When the magnesium iridium platinum silicide Mg<sub>4</sub>IrPtSi<sub>2</sub> (space group P-6m2) is calculated with DFT (PBEsol), the formation energy is -0.63 eV/atom. We ran DD-r2SCANH on the neutral zinc vacancy (V<sub>Zn</sub>) (next to 4 S) in Mg<sub>2</sub>Zn<sub>3</sub>S<sub>4</sub>Se (space group Cm) (30 atoms/cell) and found that its computed gap between filled and empty levels is 0.000 eV and its largest spin moment on one atom is 0.486 μB. When a (101) slab of intermetallic Y<sub>3</sub>Ru<sub>2</sub>In (space group P4/mmm) (d<sub>slab</sub> = 9.8 Å) is calculated with r2SCAN meta-GGA, the surface energy is 1.64 J/m2. When Sn substituting for Mo in 2H-MoTe2 (space group P63/mmc) (1 in 8) is calculated with rVV10 (remark: doubtful), the net spin moment of the cell is 0.278 μB and the largest spin moment on one atom is 0.178 μB. When a (010) slab of yttrium titanium nitride Y<sub>5</sub>TiN<sub>6</sub> (space group C2/m) (d<sub>slab</sub> = 5.0 Å) is calculated with HSE06 hybrid DFT, the computed band gap is 0.00 eV. When the neutral sulfur vacancy (Vac<sub>S</sub>) (site 2 of 3) in barium vanadium sulfide Ba<sub>2</sub>VS<sub>4</sub> (space group P2<sub>1</sub>/m) (28-atom cell, chemical potentials of the pure elements) is calculated with r2SCAN meta-GGA, the formation energy is 3.53 eV. We ran SOGGA on neutral platinum on the tantalum site (Pt<sub>Ta</sub>) (next to 6 Pt, 2 Rh and 4 Ta) in intermetallic Ta<sub>6</sub>RhPt<sub>5</sub> (space group Immm) (36 atoms/cell) and found that its density of states within about 0.4 eV of the Fermi level is 0.611 states/eV per atom. When a (10-10) slab of lithium gallium lead oxide LiGaPb<sub>2</sub>O<sub>6</sub> (space group P-31m) (d<sub>slab</sub> = 9.3 Å) is calculated with DFT (PBEsol), the computed band gap is 0.56 eV. We ran HSE06 hybrid DFT on niobium on the titanium site (Nb<sub>Ti</sub>) (site 2 of 2) in tantalum titanium carbide Ta<sub>5</sub>Ti<sub>3</sub>C<sub>8</sub> (space group C222) (site fraction 1/6) and found that its substitution energy is 0.91 eV. When calcium on the yttrium site (Ca<sub>Y</sub>) in tetragonal YSi<sub>2</sub> (site fraction 1/10) is calculated with DFT (PBEsol), the density of states within about 0.4 eV of the Fermi level is 0.421 states/eV per atom. When intermetallic TiTa<sub>4</sub>Mo (space group P-1) is calculated with HSE06 hybrid DFT, the volume is 17.5 Å³/atom. When a (101) slab of intermetallic MgZrAg (space group P4/nmm) (d<sub>slab</sub> = 12.6 Å) is calculated with HSE12, the work function is 3.33 eV. We ran HSE06 hybrid DFT on Pb4S3Se (space group Pmmn) and found that its formation energy is -0.56 eV/atom. We ran HSE06 hybrid DFT on a (100) slab of intermetallic Ca<sub>2</sub>IrPdZn (space group Imm2) (d<sub>slab</sub> = 4.2 Å) and found that its density of states within about 0.2 eV of the Fermi level is 0.469 states/eV per atom. We ran HSE06 hybrid DFT on neutral titanium on the rhodium site (Ti<sub>Rh</sub>) (site 1 of 2) in Ti<sub>2</sub>FeRh<sub>2</sub>CuAl<sub>2</sub> (space group P-4m2) (32-atom cell, chemical potentials of the pure elements) (remark: doubtful: it includes the strain energy of another functional's geometry) and found that its formation energy is 2.71 eV. We ran DFT (PBEsol) on mercury on the aluminum site (Hg<sub>Al</sub>) (6-fold site) in intermetallic Nb<sub>6</sub>Al<sub>7</sub> (space group R-3m) (site fraction 1/28) and found that its density of states within about 0.4 eV of the Fermi level is 0.573 states/eV per atom.